- gas-phase reaction Fe(iPr-fmd)3 → Fe(iPr-fmd)2 + iPr-fmd, iPr-fmd: N,N'-diisopropylformamidinato: a collision-limit estimate on PBE0-D3(BJ) (remark: not checked against measurements; a ground state's spin is unsure) log10 of an upper bound on the high-pressure rate constant in s⁻¹ at 200 °C 2.8, log10 of an upper bound on the high-pressure rate constant in s⁻¹ at 300 °C 6.2, log10 of an upper bound on the high-pressure rate constant in s⁻¹ at 400 °C 8.6
- gas-phase reaction LaCp2(iBu) → LaCp2 + iBu: a collision-limit estimate on ωB97M(2)//PBE0-D3(BJ) (remark: not checked against measurements) log10 of an upper bound on the high-pressure rate constant in s⁻¹ at 200 °C -10.2, log10 of an upper bound on the high-pressure rate constant in s⁻¹ at 300 °C -5.0, log10 of an upper bound on the high-pressure rate constant in s⁻¹ at 400 °C -1.4
- the gas-phase reaction GeH3F → GeH2F + H: a collision-limit estimate on PBE0-D3(BJ) (remark: not checked against measurements) log10 of an upper bound on the high-pressure rate constant in s⁻¹ at 200 °C -20.2, log10 of an upper bound on the high-pressure rate constant in s⁻¹ at 300 °C -13.7, log10 of an upper bound on the high-pressure rate constant in s⁻¹ at 400 °C -9.1
- gas-phase reaction InCl2(OCH2CF3) → InCl2 + OCH2CF3: a collision-limit estimate on r2SCAN-D4//PBE0-D3(BJ) (remark: not checked against measurements) log10 of an upper bound on the high-pressure rate constant in s⁻¹ at 200 °C -11.4, log10 of an upper bound on the high-pressure rate constant in s⁻¹ at 300 °C -5.9, log10 of an upper bound on the high-pressure rate constant in s⁻¹ at 400 °C -2.1
- the gas-phase reaction NbF5(OMe2) → NbF5 + Me2O: a collision-limit estimate on r2SCAN-D4//PBE0-D3(BJ) (remark: not checked against measurements) log10 of an upper bound on the high-pressure rate constant in s⁻¹ at 200 °C 7.6, log10 of an upper bound on the high-pressure rate constant in s⁻¹ at 300 °C 9.4, log10 of an upper bound on the high-pressure rate constant in s⁻¹ at 400 °C 10.5
- gas-phase reaction SiF(OMe)3 → Si(OMe)3 + F: a collision-limit estimate on PBE0-D3(BJ) (remark: not checked against measurements) log10 of an upper bound on the high-pressure rate constant in s⁻¹ at 200 °C -55.0, log10 of an upper bound on the high-pressure rate constant in s⁻¹ at 300 °C -42.3, log10 of an upper bound on the high-pressure rate constant in s⁻¹ at 400 °C -33.4
- gas-phase reaction AsH2(CF3) → AsH2 + CF3: a collision-limit estimate on ωB97M(2)//PBE0-D3(BJ) (remark: not checked against measurements) log10 of an upper bound on the high-pressure rate constant in s⁻¹ at 200 °C -11.6, log10 of an upper bound on the high-pressure rate constant in s⁻¹ at 300 °C -6.4, log10 of an upper bound on the high-pressure rate constant in s⁻¹ at 400 °C -2.8
- gas-phase reaction Ru(CO)4(CNMe) → Ru(CO)3(CNMe) + CO, CNMe: methyl isocyanide: a collision-limit estimate on r2SCAN-D4//PBE0-D3(BJ) (remark: not checked against measurements) log10 of an upper bound on the high-pressure rate constant in s⁻¹ at 200 °C 2.5, log10 of an upper bound on the high-pressure rate constant in s⁻¹ at 300 °C 5.3, log10 of an upper bound on the high-pressure rate constant in s⁻¹ at 400 °C 7.2
- gas-phase reaction InCl2(NMe2) → InCl2 + NMe2: a collision-limit estimate on PBE0-D3(BJ) (remark: not checked against measurements) log10 of an upper bound on the high-pressure rate constant in s⁻¹ at 200 °C -4.2, log10 of an upper bound on the high-pressure rate constant in s⁻¹ at 300 °C 0.0, log10 of an upper bound on the high-pressure rate constant in s⁻¹ at 400 °C 2.9
- gas-phase reaction Al(NEtMe)3 → Al(NEtMe)2 + NEtMe: a collision-limit estimate on ωB97M-V//PBE0-D3(BJ) (remark: not checked against measurements) log10 of an upper bound on the high-pressure rate constant in s⁻¹ at 200 °C -23.1, log10 of an upper bound on the high-pressure rate constant in s⁻¹ at 300 °C -15.5, log10 of an upper bound on the high-pressure rate constant in s⁻¹ at 400 °C -10.2
- the gas-phase reaction SnHEt3 → SnEt3 + H: a collision-limit estimate on ωB97M-V//PBE0-D3(BJ) (remark: not checked against measurements) log10 of an upper bound on the high-pressure rate constant in s⁻¹ at 200 °C -18.6, log10 of an upper bound on the high-pressure rate constant in s⁻¹ at 300 °C -12.5, log10 of an upper bound on the high-pressure rate constant in s⁻¹ at 400 °C -8.2
- the gas-phase reaction Te(NMe2)2 → Te(NMe2) + NMe2: a collision-limit estimate on PBE0-D3(BJ) (remark: not checked against measurements) log10 of an upper bound on the high-pressure rate constant in s⁻¹ at 200 °C 1.9, log10 of an upper bound on the high-pressure rate constant in s⁻¹ at 300 °C 5.0, log10 of an upper bound on the high-pressure rate constant in s⁻¹ at 400 °C 7.2
- gas-phase reaction ScCl2(OiPr) → ScCl2 + OiPr: a collision-limit estimate on r2SCAN-D4//PBE0-D3(BJ) (remark: not checked against measurements) log10 of an upper bound on the high-pressure rate constant in s⁻¹ at 200 °C -34.7, log10 of an upper bound on the high-pressure rate constant in s⁻¹ at 300 °C -25.4, log10 of an upper bound on the high-pressure rate constant in s⁻¹ at 400 °C -18.9
- gas-phase reaction OsO2 → OsO + O: a collision-limit estimate on ωB97M-V//PBE0-D3(BJ) (remark: not checked against measurements; unsure, as CCSD(T) disagrees; spin-orbit coupling is treated only roughly; a ground state's spin is unsure) log10 of an upper bound on the high-pressure rate constant in s⁻¹ at 200 °C -49.5, log10 of an upper bound on the high-pressure rate constant in s⁻¹ at 300 °C -38.0, log10 of an upper bound on the high-pressure rate constant in s⁻¹ at 400 °C -30.0
- the gas-phase reaction Ti(NiPr2)4 → Ti(NiPr2)3 + NiPr2: a collision-limit estimate on PBE0-D3(BJ) (remark: not checked against measurements) log10 of an upper bound on the high-pressure rate constant in s⁻¹ at 200 °C -1.2, log10 of an upper bound on the high-pressure rate constant in s⁻¹ at 300 °C 3.0, log10 of an upper bound on the high-pressure rate constant in s⁻¹ at 400 °C 5.9
- gas-phase reaction IrCp(CO)(SMe2) → IrCp(CO) + Me2S: a collision-limit estimate on ωB97M(2)//PBE0-D3(BJ) (remark: not checked against measurements; a ground state's spin is unsure) log10 of an upper bound on the high-pressure rate constant in s⁻¹ at 200 °C -5.4, log10 of an upper bound on the high-pressure rate constant in s⁻¹ at 300 °C -1.0, log10 of an upper bound on the high-pressure rate constant in s⁻¹ at 400 °C 2.1
- gas-phase reaction [PbMe2]2 → 2 PbMe2: a collision-limit estimate on ωB97M(2)//PBE0-D3(BJ) (remark: not checked against measurements; at the collision or kT/h limit) log10 of an upper bound on the high-pressure rate constant in s⁻¹ at 400 °C 13.1
- gas-phase reaction GaF3(OH2) → GaF3 + H2O: a collision-limit estimate on PBE0-D3(BJ) (remark: not checked against measurements) log10 of an upper bound on the high-pressure rate constant in s⁻¹ at 200 °C 5.5, log10 of an upper bound on the high-pressure rate constant in s⁻¹ at 300 °C 7.4, log10 of an upper bound on the high-pressure rate constant in s⁻¹ at 400 °C 8.7
- gas-phase reaction GeMe3Et → GeMe3 + Et: a collision-limit estimate on CCSD(T)//PBE0-D3(BJ) (remark: not checked against measurements) log10 of an upper bound on the high-pressure rate constant in s⁻¹ at 200 °C -16.3, log10 of an upper bound on the high-pressure rate constant in s⁻¹ at 300 °C -10.1, log10 of an upper bound on the high-pressure rate constant in s⁻¹ at 400 °C -5.7
- gas-phase reaction AlMe2Cl(NHMe2) → AlMe2Cl + HNMe2: a collision-limit estimate on ωB97M(2)//PBE0-D3(BJ) (remark: not checked against measurements) log10 of an upper bound on the high-pressure rate constant in s⁻¹ at 200 °C 4.0, log10 of an upper bound on the high-pressure rate constant in s⁻¹ at 300 °C 6.5, log10 of an upper bound on the high-pressure rate constant in s⁻¹ at 400 °C 8.3
- the gas-phase reaction Ca(dmap)2 → Ca(dmap) + dmap, dmap: 1-dimethylamino-2-propoxo: a collision-limit estimate on CCSD(T)//PBE0-D3(BJ) (remark: not checked against measurements) log10 of an upper bound on the high-pressure rate constant in s⁻¹ at 200 °C -32.5, log10 of an upper bound on the high-pressure rate constant in s⁻¹ at 300 °C -23.2, log10 of an upper bound on the high-pressure rate constant in s⁻¹ at 400 °C -16.7
- gas-phase reaction Zn(CH2tBu)Cl → ZnCl + CH2tBu: a collision-limit estimate on PBE0-D3(BJ) (remark: not checked against measurements) log10 of an upper bound on the high-pressure rate constant in s⁻¹ at 200 °C -12.6, log10 of an upper bound on the high-pressure rate constant in s⁻¹ at 300 °C -7.0, log10 of an upper bound on the high-pressure rate constant in s⁻¹ at 400 °C -3.1
- gas-phase reaction [MnCl2]2 → 2 MnCl2: a collision-limit estimate on PBE0-D3(BJ) (remark: not checked against measurements; a ground state's spin is unsure) log10 of an upper bound on the high-pressure rate constant in s⁻¹ at 200 °C 2.6, log10 of an upper bound on the high-pressure rate constant in s⁻¹ at 300 °C 5.3, log10 of an upper bound on the high-pressure rate constant in s⁻¹ at 400 °C 7.2
- gas-phase reaction NbCl5(NH3) → NbCl5 + NH3: a collision-limit estimate on r2SCAN-D4//PBE0-D3(BJ) (remark: not checked against measurements) log10 of an upper bound on the high-pressure rate constant in s⁻¹ at 200 °C 4.7, log10 of an upper bound on the high-pressure rate constant in s⁻¹ at 300 °C 6.6, log10 of an upper bound on the high-pressure rate constant in s⁻¹ at 400 °C 8.0
- gas-phase reaction Ti(OMe)4(NH3) → Ti(OMe)4 + NH3: a collision-limit estimate on PBE0-D3(BJ) (remark: not checked against measurements; at the collision or kT/h limit) log10 of an upper bound on the high-pressure rate constant in s⁻¹ at 300 °C 13.1, log10 of an upper bound on the high-pressure rate constant in s⁻¹ at 400 °C 13.1
- the gas-phase reaction [InMe2(OMe)]2 → 2 InMe2(OMe): a collision-limit estimate on CCSD(T)//PBE0-D3(BJ) (remark: not checked against measurements) log10 of an upper bound on the high-pressure rate constant in s⁻¹ at 200 °C -3.5, log10 of an upper bound on the high-pressure rate constant in s⁻¹ at 300 °C 0.5, log10 of an upper bound on the high-pressure rate constant in s⁻¹ at 400 °C 3.4
- gas-phase reaction Cu(thd) → Cu + thd, thd: 2,2,6,6-tetramethyl-3,5-heptanedionato: a collision-limit estimate on PBE0-D3(BJ) (remark: not checked against measurements) log10 of an upper bound on the high-pressure rate constant in s⁻¹ at 200 °C -17.1, log10 of an upper bound on the high-pressure rate constant in s⁻¹ at 300 °C -10.9, log10 of an upper bound on the high-pressure rate constant in s⁻¹ at 400 °C -6.6
- the gas-phase reaction CoCl → Co + Cl: a collision-limit estimate on r2SCAN-D4//PBE0-D3(BJ) (remark: not checked against measurements) log10 of an upper bound on the high-pressure rate constant in s⁻¹ at 200 °C -26.8, log10 of an upper bound on the high-pressure rate constant in s⁻¹ at 300 °C -19.5, log10 of an upper bound on the high-pressure rate constant in s⁻¹ at 400 °C -14.4
- gas-phase reaction HfCl(OMe)3 → HfCl(OMe)2 + OMe: a collision-limit estimate on r2SCAN-D4//PBE0-D3(BJ) (remark: not checked against measurements) log10 of an upper bound on the high-pressure rate constant in s⁻¹ at 200 °C -32.6, log10 of an upper bound on the high-pressure rate constant in s⁻¹ at 300 °C -23.5, log10 of an upper bound on the high-pressure rate constant in s⁻¹ at 400 °C -17.1
- gas-phase reaction PMeCl2 → PCl2 + Me: a collision-limit estimate on PBE0-D3(BJ) (remark: not checked against measurements) log10 of an upper bound on the high-pressure rate constant in s⁻¹ at 200 °C -13.2, log10 of an upper bound on the high-pressure rate constant in s⁻¹ at 300 °C -7.7, log10 of an upper bound on the high-pressure rate constant in s⁻¹ at 400 °C -3.9
- gas-phase reaction NbEtCl4 → NbCl4 + Et: a collision-limit estimate on r2SCAN-D4//PBE0-D3(BJ) (remark: not checked against measurements) log10 of an upper bound on the high-pressure rate constant in s⁻¹ at 200 °C 3.4, log10 of an upper bound on the high-pressure rate constant in s⁻¹ at 300 °C 6.2, log10 of an upper bound on the high-pressure rate constant in s⁻¹ at 400 °C 8.1
- gas-phase reaction ZnH(iPr) → ZnH + iPr: a collision-limit estimate on CCSD(T)//PBE0-D3(BJ) (remark: not checked against measurements) log10 of an upper bound on the high-pressure rate constant in s⁻¹ at 200 °C -12.7, log10 of an upper bound on the high-pressure rate constant in s⁻¹ at 300 °C -7.3, log10 of an upper bound on the high-pressure rate constant in s⁻¹ at 400 °C -3.6